DFT results

r²SCAN predicts that ZnNi₂W (P4/mmm) has a free-carrier plasma energy without interband screening of 5.61 eV, a smallest eigenvalue of the unscreened plasma frequency tensor of 4.58 eV, a lowest plasmon energy of 15.82 eV, a plasmonic quality factor −ε1/ε2 at 633 nm of 0.25, a solar-weighted absorptance of an optically thick sample of 38 % and a fraction of daylight transmitted by a 10-nm-thick film of 24 %.

r²SCAN+rVV10 gives SnInAg₂S₄ (Pmn2₁) an occupied Sn 5s band center relative to the Fermi level of -7.40 eV, an occupation n_5p per Sn atom of 1.8, an occupation n_3p per S atom of 4.7 and an occupied S 3p band center relative to the Fermi level of -3.86 eV.

r²SCAN gives Ga₃Pt₄CoY₂ (P4̄m2) a formation energy per atom of -0.93 eV atom⁻¹.

r²SCAN+U shifted to the HSE06 gap gives NbTaFeO₆ (P4₂nm) an index of refraction at 589 nm for light polarized perpendicular to the c-axis of 2.43 and a nc(589 nm) of 2.57.

r²SCAN+U predicts that Fe₄Mn₅O₁₂ (P1̄) has an effective electron mass at 19° to the a* axis of 2.4 m_e, an electron effective mass along a direction 13° from [11̄0] of 17 m_e and an effective mass of electrons at an angle of 6° to the crystallographic c axis of 36 m_e.

r²SCAN+rVV10 shifted to the HSE06 gap predicts that PbTl₃Cs₃Br₈ (R3̄m) has an index of refraction at 589 nm for light polarized perpendicular to the c-axis of 1.93 and a nc(589 nm) of 1.91.

r²SCAN predicts that ZrCeCa₂As₄ (P2/m) has a r2SCAN gap without SOC of 0.28 eV.

r²SCAN predicts that Zr10RhSnSb4 (I422) has a 400–700 nm absorption cross section per volume of a sphere in water in the small-particle limit of 17 μm²/μm³ and a 700–1350 nm absorption cross section per volume of a sphere in water in the small-particle limit of 5.4 μm²/μm³.